First-principles data

With HSE06, on the structure from r2SCAN+U, of the electrons alone, at long wavelengths, we obtain for CaVO₃ in P2₁/c a refractive index (RI) of 2.451 and an optical birefringence of 0.116.